Simulation summary

Crystal	Case	Method	Remark	C_Q (e²qQ/h) of ¹⁷O [MHz]	EFG tensor asymmetry
amorphous InGaZnO<sub>4</sub> cooled from the melt at 3 K/ps	O atom (bonded to 1 In and 3 Ga at 1.85 to 2.19 Å), quenched structure 7, no defects	r2SCAN	such values missed their lab check; a learned potential made the glass	-2.83	0.42